First-principles data

Formula; Symmetry; Case; Functional; n_film(633 nm); Optical constant k of the film at 633 nm
ordered PbZr0.5Ti0.5O3; P4mm; gap: own, wavelength: 633, pitch: 285, height: 316; r²SCAN, with independent particles; 2.54; 0.00